Calculated properties

We ran r2SCAN+rVV10//rev-vdW-DF2 on SiHCl3* dissociation into SiCl3* and H* on the Si-terminated (112) surface of tetragonal WSi2 with 12.9 preadsorbed O atoms per nm² (in-plane cell area 1.24 nm²) (remark: not checked against measurements; the surface itself rearranges; may include a further rebuilding of the surface) and found that its surface reaction energy ΔE, each adsorbate in its own cell is -0.47 eV.
When the reaction cyclo[C(CH2CH3)CH2CH2CHCH]* → EtCpH* + H* on Al/Ru-terminated RuAl(110) (EtCpH: 1-ethylcyclopentadiene) is calculated with r2SCAN+rVV10//rev-vdW-DF2 (remark: not checked against measurements; the slab's lower magnetic state isn't used), the surface reaction energy ΔE, each adsorbate in its own cell is -0.44 eV.